First-principles data

Cs2K2TeO5 (P42/mnm), interstitial Co by r²SCAN (remark: with the framework broken) => Co–host binding energy for a single guest atom -1.37 eV
CaY2S4 (Pnma) by r2SCAN+rVV10 => ρ 3.50 g/cc, energy relative to competing phases -1 meV atom⁻¹, cohesive energy 5.75 eV per atom; vs measured: density = 3.48 g/cm³ (Yb3S4 type, low-temperature modification, X-ray)